| formula | space group | system | method | remark | result |
|---|---|---|---|---|---|
| hexagonal PbYZn | P6_3/mmc | - | DFT-HSE06 | - | density of states within about 0.4 eV of the Fermi level 0.138 states/eV per atom |
| orthorhombic BaGe2PdRh | F222 | 1 GPa | DFT-r2SCAN | - | density of states within about 0.4 eV of the Fermi level 0.526 states/eV per atom |
| NiSi2P3 | Cm | Cm order | AM05 | - | density of states within about 0.4 eV of the Fermi level 0.305 states/eV per atom; energy relative to the Imm2 order 45.43 meV/atom |
| orthorhombic AlIn5P3Sb3 | Amm2 | uniaxially strained by +2.4% along [010], zero transverse strain | DFT-PBEsol | - | density of states within about 0.4 eV of the Fermi level 0.379 states/eV per atom; energy relative to the unstrained cell 5.337 meV/atom; uniaxial stress, positive in tension 2.932 GPa |
| NiTaF6 | I4/mmm | - | DFT-r2SCAN | doubtful: this method may have relaxed the cell to another structure than the given one | density of states within about 0.4 eV of the Fermi level 0.684 states/eV per atom; spin polarisation near the Fermi level -76.44 % |
| tetragonal GaIn4Sn3Zr8 | I4/mmm | - | LAK | doubtful | density of states within about 0.4 eV of the Fermi level 0.534 states/eV per atom |
| rhombohedral C3Ge4Si6Ta | R3m | - | DFT-PBEsol | - | density of states within about 0.4 eV of the Fermi level 0.259 states/eV per atom |
| hexagonal InLa3N2 | P6_3/mmc | - | optPBE-vdW | - | density of states within about 0.4 eV of the Fermi level 0.680 states/eV per atom |
| orthorhombic C6HfTa6V2 | Immm | - | AM05 | - | density of states within about 0.4 eV of the Fermi level 0.475 states/eV per atom |
| orthorhombic Cu4Ge4Y3 | Immm | - | DFT-HSE06 | doubtful: the average over energy may be far from the value at the Fermi level itself, and can even change the other way | density of states within about 0.4 eV of the Fermi level 0.178 states/eV per atom |
| orthorhombic B4CrV | Pmma | same cell size and shape as VWB4 | AM05 | - | density of states within about 0.4 eV of the Fermi level 0.563 states/eV per atom; spin polarisation near the Fermi level 24.92 %; largest spin moment on one atom 1.515 μB |
| Pt4S5Te3 | Pm | +4.5% shear strain between [100] and [010] | HSE06+D3(BJ) | - | density of states within about 0.4 eV of the Fermi level 0.140 states/eV per atom |
| LaY3Ag4O4 | I4mm | +2% biaxial strain in the (100) plane | AM05 | - | density of states within about 0.4 eV of the Fermi level 0.255 states/eV per atom |
| Fe4Co3PtB4 | Amm2 | - | vdW-DF-cx | - | density of states within about 0.4 eV of the Fermi level 0.865 states/eV per atom; spin polarisation near the Fermi level -34.14 %; largest spin moment on one atom 2.102 μB |
| Ta7Pd6 | R-3m | - | DFT-r2SCAN | - | density of states within about 0.4 eV of the Fermi level 0.843 states/eV per atom; shear modulus (Hill average) 99.84 GPa; Young's modulus (Hill average) 261.5 GPa; elastic constant C11 392.2 GPa; elastic constant C12 153.1 GPa; elastic constant C13 145.5 GPa |
| tetragonal Ir4Mg2Si4Sr | I-42m | - | DFT (LDA) | - | density of states within about 0.4 eV of the Fermi level 0.384 states/eV per atom |
| orthorhombic SSc4Se2Si | Cmmm | - | DFT (LDA) | - | density of states within about 0.4 eV of the Fermi level 0.413 states/eV per atom |
| monoclinic As5Ga | Cc | 8 GPa | r²SCAN-L | - | density of states within about 0.4 eV of the Fermi level 0.318 states/eV per atom |
| HT-GePtTi | - | +3% [001]/[100] shear strain | DFT-PBEsol | doubtful: the average over energy may be far from the value at the Fermi level itself, and can even change the other way | density of states within about 0.4 eV of the Fermi level 0.466 states/eV per atom |
| Ru6Al4SiGe | C2/m | +0.5% uniaxial strain along [100] | WC | - | density of states within about 0.4 eV of the Fermi level 0.571 states/eV per atom |
| tetragonal AsIrZr | P4/nmm | - | optB88-vdW | - | density of states within about 0.4 eV of the Fermi level 0.650 states/eV per atom |
| hexagonal Co3SiTi2 | P6_3/mmc | - | rMS-RPBEl | - | density of states within about 0.4 eV of the Fermi level 0.968 states/eV per atom |
| tetragonal Mo3Ti5 | P4/mmm | - | DFT-PBEsol | doubtful: it relaxed to a cell whose proportions differ from the given one's by over 8% | density of states within about 0.4 eV of the Fermi level 1.480 states/eV per atom; highest zone-centre vibration of the computed cell 275.2 cm⁻¹ |
| tetragonal NiPt2Zn | I4/mmm | spins antiparallel between neighbouring (110) planes | DFT-HSE06 | - | density of states within about 0.4 eV of the Fermi level 0.240 states/eV per atom; largest spin moment on one atom 1.327 μB |